orthorhombic GeO<sub>4</sub>Sn (Cmmm) by MACE-MPA-0 (machine-learned potential) => formation energy per atom -1.8 eV per atom
orthorhombic Ge<sub>6</sub>NbTa<sub>2</sub> (C222), (001) facet, 6.8 Å thick by GGA-PBE => specific surface energy 1.8 J m-2
zinc-blende aluminum arsenide, Al-site Si, site fraction 1/16 by LAK (remark: doubtful: it includes the strain energy of another functional's geometry) => substitution energy 2.5 eV
trigonal CdTe<sub>2</sub>Zn (P3m1), (11-20) facet, 6.6 Å thick by r²SCAN => E<sub>vac</sub> − E<sub>VBM</sub> 5.7 eV
monoclinic Bi<sub>2</sub>Sb<sub>2</sub>Se<sub>3</sub>Te<sub>3</sub> (Cm), two-dimensional (2D) nanosheet, 1 monolayer by PBE+D3 (remark: doubtful: it includes the strain energy of another functional's geometry) => formation energy per atom -0.2 eV per atom
hexagonal CuTi (P-6m2), (11-20) facet, 4.1 Å thick by BLYP (remark: doubtful: it includes the strain energy of another functional's geometry) => specific surface energy 1.3 J m-2
orthorhombic Al<sub>2</sub>CoNi (Cmcm), (001) facet, 6.1 Å thick by GGA-PBE => work function 4.8 eV
β-InSe (P63/mmc), neutral In vacancy, under +1.5% of biaxial strain in the (0001) plane, 32-atom cell, In-rich by vdW-DF-C09 (remark: doubtful: it includes the strain energy of another functional's geometry) => ΔE<sub>f</sub> 2.5 eV
tetragonal CNV<sub>2</sub> (P4/mmm), (110) facet, 6.2 Å thick by GGA-PBEsol => work function 4.1 eV
cubic perovskite potassium nickel trifluoride by revPBE => largest atomic spin magnetic moment 1.593 Bohr magnetons [measured: ordered moment = 2.2 μB (cubic, for Ni, 4.2 K)]
Cd4ZnTe5 (Imm2), (100) surface, 9.2 Å film by GGA-PBE => specific surface energy 0.2 J m-2
monoclinic In<sub>2</sub>MgSb (Cm), (010) facet, 8.2 Å thick by GGA-PBEsol => specific surface energy 0.4 J m-2